DFT results

Task: estimate the mBJ result for In on the Pb site (In(Pb)) (5-fold site) in lanarkite (O5Pb2S) (dopant: In, 12.5%).
Answer: computed energy separation between the highest filled and lowest empty states 2.945 eV